Computed values

According to LDA, a sheet of skippenite (Bi2Se2Te) (R-3m) (3 layers) has an ionization energy of 5.68 eV.

At the r2SCAN level, a (11-20) slab of ZnCuSTe (R3m, No. 160) (t_film = 7.6 Å) shows an ionization energy of 5.42 eV.

At the LDA level, a (11-20) slab of GaIn2As3 (P3m1, No. 156) (t_film = 4.3 Å) shows an ionization energy of 5.33 eV.

At the PBEsol level, a (0 0 1) slab of NbLiO3 (C2/c, No. 15) (t_film = 9.8 Å) shows an ionization energy of 6.27 eV.

According to PBEsol, a (11-20) slab of SiGe (R-3m, No. 166) (d_slab = 7.9 Å, hydrogen termination) has an ionization energy of 4.56 eV.

At the PBE+D3 level, a (11-20) slab of Al4GaP2Sb3 (R3m, No. 160) (t_film = 6.2 Å) shows an ionization energy of 4.83 eV.

According to optB88-vdW, a sheet of HfSSe (P21/m) (2 layers) has an ionization energy of 6.12 eV.

At the PBEsol level, a (1 0 0) slab of In3PAs2 (I-4m2, No. 119) (t_film = 6.4 Å) shows an ionization energy of 4.98 eV.